crystal  symmetry  system  functional  remark  result
clean Si(001)-2×1, with one Sn atom just under the site  -  reaction SiH2Cl2(g) → SiHCl2* + H* (dissociative adsorption) at the two atoms of one dimer (bare Si and bare Si), 2.36 nm² cell  transition-state theory on r2SCAN+rVV10  this method missed its lab check on barriers  log10 r (r in s⁻¹ per free site), from the gas phase at 1 Torr and 400 °C 2.4; log10 r (r in s⁻¹ per free site), from the gas phase at 1 Torr and 600 °C 2.2; log10 r (r in s⁻¹ per free site), from the gas phase at 1 Torr and 800 °C 2.1; log10 r (r in s⁻¹ per free site), from the gas phase at 1 Torr and 1000 °C 2.1; base-10 logarithm of the rate constant (s⁻¹) at 400 °C, with the adsorbed state as the initial state 11.0; base-10 logarithm of the rate constant (s⁻¹) at 600 °C, with the adsorbed state as the initial state 11.3
CaNi2Si  P63/mmc  r2SCAN structure  PBEsol + Boltzmann transport with a constant relaxation time  the same calculation in r2SCAN missed its lab check on Hall coefficients for a constant mean free path; so anisotropic that a polycrystal's value can lie far from the mean  ordinary low-field Hall coefficient RH for B ∥ a at 295 K (negative for electrons) -0.721 ×10⁻¹⁰ m³/C; RH (ordinary, B → 0, B ∥ c, T = 295 K, negative if electron-like) 0.626 ×10⁻¹⁰ m³/C; direction-averaged ordinary low-field Hall coefficient RH at 295 K (negative for electrons) -0.272 ×10⁻¹⁰ m³/C
β-Si3N4  -  complex of a hydrogen interstitial and phosphorus incorporated on the silicon sublattice, charge +1, spin 1/2, about C1 symmetry, nucleus: N with 3 Si at 1.73 to 1.75 Å, 2.75 Å from the atom with the most spin  r2SCAN on HSE06 geometries  this charge is never the stable one; in a test radical the isotropic part was over 25% off the all-electron value  ¹⁴N Fermi contact hyperfine constant 1.08 MHz; dipolar hyperfine coupling T of ¹⁴N (A∥ = A_iso + 2T) 0.92 MHz
gas-phase reaction Si(CH3)3(NHSi(CH3)3) + Si(CH3)(OSiH3)3 → Si(CH3)4 + Si(CH3)3(NHSi(OSiH3)3)  -  second reactant: a molecular model of a methyl; surface modeled: a low-k organosilicate  ωB97X-D3(BJ)  -  S(products) − S(reactants) at 298 K and 1 bar -16.6 J/(mol K); zero-point energy correction to the reaction enthalpy -0.2 kJ/mol
additional Cl atom in a-Ti37Al27C36  -  in one cell, at the most stable site, with nearby atoms Al 2.34, Ti 2.58, Al 2.62, Al 2.69 Å away, without zero-point energy  r²SCAN  not checked against measurements; a site's energy may be too low, if the glass itself settled; a most stable site has a host atom moved to another place, and a lower one may have been missed; a learned potential made the glass  dissolution energy per atom from gaseous Cl2 at the most stable site -0.45 eV
amorphous mixed oxide of indium, gallium and zinc in the atomic proportions 2:2:1  -  H atom (neighbours Ga at 1.58 Å (which has 3 O); nearest O at 2.57 and 2.71 Å) at interstitial H (charge -1; as H on metal; nearest metals Ga at 1.6 Å, In at 2.5 Å, Zn at 3.3 Å, Zn at 3.3 Å and In at 3.3 Å)  r²SCAN  such values missed their lab check, which had only other elements; a learned potential made the glass; usually not the lowest form at this charge  ²H quadrupolar coupling constant (C_Q) 0.077 MHz; ηQ 0.05
diamond cubic Si  #227  complex of a hydrogen interstitial and a silver substitutional, total spin moment of 1 μB in the +1 charge state and 2 μB in the 0 charge state  r²SCAN  the spin is unsure; such values missed their lab check  lattice relaxation energy in charge state +1, starting from the relaxed structure of charge state 0 0.04 eV; Huang–Rhys factor S for relaxation in charge state +1 from the geometry of charge state 0 2.9; effective phonon energy ħΩ in charge state +1, along the +1/0 configuration coordinate 14 meV; lattice relaxation energy in charge state 0, starting from the relaxed structure of charge state +1 0.08 eV; Huang–Rhys factor S for relaxation in charge state 0 from the geometry of charge state +1 5.7; effective phonon energy ħΩ in charge state 0, along the +1/0 configuration coordinate 15 meV
4H-SiC  -  indium incorporated on the silicon sublattice, substitution at the 2b Wyckoff site, 4-fold coordinated by carbon, mean distance 1.89 Å, chemical potentials set to those of the pure elements  HSE06  a lower state may be missing; not checked against measurements  formation energy (EF = Eg/2) 3.75 eV; most stable charge state with the Fermi level at midgap -1 e; E_form at the VBM (q = 0) 4.87 eV; E_form at the VBM (q = -1) 5.32 eV
clean Si0.75Ge0.25(001)-(2×1) surface of a layer commensurate with the silicon lattice (−1.0% in-plane strain)  -  reaction Si2H6(g) → Si2H5* + H* (dissociative adsorption; Si2H5 goes to the Ge atom and H to the Si atom) at the two atoms of one dimer (bare Si and bare Ge), cell cross-section 2.36 nm² parallel to the surface  r2SCAN+rVV10  not checked against measurements; one random arrangement of the alloy  energy of adsorption before reaction, with negative values for bound states -0.64 eV; reaction energy ΔE, separated reactants → product -2.17 eV
Ir interstitial in a-Ru50Zr50  -  relaxation started from the biggest holes in the network, averaged over sites  RPBE on r2SCAN geometries  the same calculation in r2SCAN missed its lab check; a learned potential made the glass; single hops understate the barrier to diffusion  migration barrier of the lowest-energy single hop, relative to its starting site 1.06 eV
the aqueous reaction H2O2 + Ga(OH)2(OGaF(OH)(H2O))(H2O) → GaF(OH)(OOH)(H2O) + Ga(OH)3(H2O)  -  undissociated molecules at 1 mol/L in pure water, no explicit solvent  r2SCAN-D4/SMD//B3LYP-D4  checked against only a few measurements  ΔG of reaction (25 °C) 50.8 kJ/mol
O–Si bond scission of SiO* to O* + Si* over the Al/Ir termination of IrAl(110)  -  -  harmonic transition-state theory on optB88-vdW//rev-vdW-DF2  the same calculation in rev-vdW-DF2 missed its lab check on barriers; a pose that displaces a surface atom is lower; only an estimate, as no saddle converged  log₁₀ of the forward rate constant kf (s⁻¹) at 200 °C 8.3; log₁₀ of the forward rate constant kf (s⁻¹) at 300 °C 9.0; log₁₀ of the forward rate constant kf (s⁻¹) at 400 °C 9.5
anatase-phase TiO2 in which 2 Y and 1 Mo replace Ti atoms in a cell of 8 formula units  -  minimum-energy configuration among those examined, symmetry P1, at zero applied stress  r2SCAN+rVV10  not checked against measurements; the anatase cell is partly reconstructed  average length of the bonds to titanium 1.927 Å; shortest Ti bond length 1.840 Å; Ti-site ECoN 5.5; maximum displacement of titanium atoms from their ideal sites 0.78 Å; average length of the bonds to yttrium 2.297 Å; shortest Y bond length 2.175 Å
w-AlN:Sc with Sc at 33.3% of cation sites  -  (0001) film, biaxial strain ε = +3%, one Al32Sc16N48 quasirandom cell, no domain walls  LDA  not checked against measurements; functionals disagree widely  effective thin-film piezoelectric coefficient d33,f (substrate-clamped, along the surface normal) 42.50 pm/V
monoclinic ZrO2  #14  titanium incorporated on the zirconium sublattice, charge +2, spin 1, about C1 symmetry, nucleus: Zr with 7 O at 2.02 to 2.33 Å, 2.33 Å from the atom with the most spin  PBEsol on HSE06 geometries  hardly checked against measurements for such a metal; a lower, rearranged state exists; the isotropic part lacks core polarization  b(⁹¹Zr) (axial hf coupling, A∥ = a + 2b) -0.16 MHz
gaseous SiH3N(C(CH3)(NCH3))(CH3)  -  10 Pa in a N2 background of 100 Pa  unimolecular rate theory on PBE0-D3(BJ)  the same calculation in ωB97M-V missed its lab check on main-group rates; faster routes may be missing  upper-limit log10 k_tot (k_tot in s⁻¹), single-step unimolecular dissociation, all channels, 100 °C -17.3; upper-limit log10 k_tot (k_tot in s⁻¹), single-step unimolecular dissociation, all channels, 200 °C -10.8; upper-limit log10 k_tot (k_tot in s⁻¹), single-step unimolecular dissociation, all channels, 300 °C -6.5; upper-limit log10 k_tot (k_tot in s⁻¹), single-step unimolecular dissociation, all channels, 400 °C -3.2; minimum possible temperature for the overall single-step unimolecular decomposition rate to reach 0.01 s⁻¹ 445 °C
a 4-atom Au cluster on bare TiC(100)  -  lowest flat-lying form  r2SCAN+rVV10  -  shortest Au-Au distance in the cluster 2.73 Å; shortest distance to a surface C atom 2.10 Å; cluster charge by Bader (QTAIM) partitioning -0.59 e; net Hirshfeld spin moment of the cluster 0.0 μ_B; adhesion energy relative to the free cluster frozen in its supported geometry (positive = bound) 5.97 eV
TiO2 in the rutile structure with Y on 1 of the Ti sites and F on 1 of the O sites in 8 formula units  -  lowest-energy configuration found, relaxed at zero stress, space group Cm, ideal rutile axes a ≤ b, single domain, clamped, 0 K  PBEsol  the same calculation in r2SCAN+rVV10 missed its lab check; undoped rutile TiO2 comes out much too soft  relative permittivity εr in the c direction from the D–E chord between ±1 MV/cm 60.9; field-induced polarization at 1 MV/cm along c (stiffer field polarity) 5.29 μC cm⁻²; charged energy density at 1 MV/cm along c, in the less polarisable sense 2.63 J/cm³; induced polarization at 1 MV/cm in the softer direction along the c axis 5.32 μC cm⁻²; energy storage density at 1 MV/cm in the softer direction along the c axis 2.64 J/cm³
isolated system of one neutral indium atom and one neutral lead atom  -  state: lowest found, energy reference: free atoms  scalar-relativistic r2SCAN  not checked against measurements  interaction energy at a separation of 0.4 Å 8751.3 eV; interaction energy at a separation of 0.45 Å 6132.2 eV; interaction energy at a separation of 0.5 Å 4450.3 eV; interaction energy at a separation of 0.6 Å 2510.8 eV; interaction energy at a separation of 0.7 Å 1458.8 eV; interaction energy at a separation of 0.8 Å 873.9 eV
w-AlN:In with In at 8.33% of cation sites  -  (0001) growth plane, -2% biaxial strain, disorder represented by a single quasi-random Al44In4N48 supercell  r²SCAN  not checked against measurements  κ⊥ (static, perpendicular to c, fixed strain) 7.78; static dielectric constant parallel to c at constant strain, ε∥^S 9.16
gaseous IrI(CO)3⁻  -  doublet, anion of: tricarbonyliodoiridium  ωB97X-D3(BJ)  -  net Hirshfeld charge on the Ir atom -0.12 e; net Hirshfeld charge on the I atom -0.40 e; Hirshfeld fragment charge of each CO ligand -0.16 e; Hirshfeld spin population ρ_spin(Ir) 0.31; Hirshfeld spin population ρ_spin(I) 0.10; lowest Hirshfeld ligand spin population ρs(CO) 0.18
(111) face of TiN with a full O adlayer, one-third H-capped, occupying the positions of the missing next N layer  -  surface O atom (bonded to 3 Ti; accepting an H bond from N; 0.1 Å below the adsorbate-free surface's top heavy atom) beside reacted HNMe2 (turned into C2H8N (with H from the slab, with no bond to the surface)), at a coverage of 1.08/nm²  r2SCAN on r2SCAN+rVV10 geometries  an idealized termination; other products may be lower  initial-state Bader charge of O (no core hole) -1.27 e
Au  Fm-3m  Bi on Au's site at the top of the slip by 1/6[11-2] on (111)  r²SCAN  not checked against measurements  segregation energy at the site closest to the fault plane (negative = bound) -0.153 eV; change in fault energy per 1% of sites, estimated for a dilute random solid solution -3.0 mJ/m²
HF adsorbed on Mo/N-terminated β-Mo2N(001)  -  -  rev-vdW-DF2  -  closest F(ads)–Mo(surf) contact 2.39 Å; d(F–H) in the adsorbate 0.99 Å
NH2CH2CH2NH2 adsorbed on NiAl(110) exposing both Al and Ni atoms  -  -  r2SCAN+rVV10//rev-vdW-DF2  the same calculation in rev-vdW-DF2 missed its lab check  adsorbate binding energy (negative = attractive) -1.71 eV; formation energy relative to NH3(g), CH4(g) and H2(g) 0.99 eV
SiHN(CH3)2* on Mo(110)  -  -  r2SCAN+rVV10//rev-vdW-DF2  the same calculation in rev-vdW-DF2 missed its lab check  formation energy referenced to gas-phase CH4, NH3, SiH4 and H2 -0.56 eV
4H-SiC (P63mc) with In on 2.08% of the Si sites (1.0×10²¹ cm⁻³)  -  periodic array of neutral dopants, site beside 4 C (hexagonal), at the undoped r2SCAN lattice, site symmetry 3m  r²SCAN  not checked against measurements; another form is close in energy, and other methods may prefer it  SOC correction to EV − EF in a rigid-band model of the pristine host at equal hole density 0.004 eV
fcc Ir  -  rhodium substitutional  RPBE  the same calculation in PBEsol missed its lab check  isotropic elastic dipole (positive for lattice expansion) -0.9 eV
polar orthorhombic (Pca21) Hf0.5Zr0.5O2 with Sb on 18.8% of the cation sites and compensating vacancies on 4.69% of the O sites  -  stress-free, one quasi-random Hf13Zr13Sb6O61 cell, uniform polarization reversal with oxygen crossing the cation planes, through Pbcm  LDA  not checked against measurements  barrier height for polarization switching 157.4 meV per formula unit; energy offset of the reversed-polarization state from the starting state, without dopant migration 51.5 meV per formula unit; Ps = ΔP/2 along the c axis 72.4 μC cm⁻²
CaF2  #225  yttrium incorporated on the calcium sublattice, charge +1, atom: F with 1 Y at 2.28 Å and 3 Ca at 2.41 to 2.42 Å, 2.3 Å from the defect  r²SCAN  -  ground-state partial charge on fluorine from Bader analysis -0.84 e; Bader charge difference Δq of F (defective minus pristine crystal) 0.01 e
the gas-phase dissociative electron attachment e⁻ + GaCl2(NHtBu) → GaCl2 + NHtBu⁻  -  -  PBE0-D3(BJ)//ωB97X-D3(BJ)  not checked against measurements  minimum energy thermochemically required for the reaction at 0 K 2.71 eV
first intermediate in the aqueous cleavage of the Ti-O bond of TiF3-OTi(OH)3 (a cluster model of TiO2) by F⁻  -  3 further explicit waters, etchant at 1 mol/L, a path on which the metal first binds the new group; at this point: with the bond whole and a new group other than water on the metal  B3LYP-D4/C-PCM  -  internuclear distance of the scissile Ti–O bond to the leaving group 1.883 Å